| Crystal | Space group | Case | Method | Result |
|---|---|---|---|---|
| Sc5ZrRh4 | P4/mmm | - | r²SCAN | density of states within about 0.2 eV of the Fermi level 0.622 states/eV per atom |
| Ba2Ga3Sn5 | C222 | Pb substituting for Sn (site 1 of 4), 1 in 15 | r²SCAN | substitution energy 0.09 eV |